With DFT-r2SCAN, we obtain for an In atom (neighbours O at 2.15, 2.18, 2.18, 2.26 and 2.30 Å; H at 1.89 Å; nearest metal Ga at 3.02 Å; 1.89 Å from the defect) at interstitial H (charge -1; as H on metal; nearest metals In at 1.9 Å, In at 1.9 Å, Ga at 2.8 Å, Ga at 2.8 Å and Zn at 3.2 Å) in amorphous InGaZnO4 (a-InGaZnO4) (remark: not checked against measurements; a learned potential made the glass; usually not the lowest form at this charge; includes a lasting rearrangement of the glass; without the cell's charged background, about 0.2 eV higher per unit of positive charge; with the core hole its sign may differ) an initial-state In 1s binding energy relative to the average for indium in the defect-free film of 0.22 eV and an In 1s binding energy shift without final-state effects, relative to the same atom in the absence of the defect of -0.17 eV.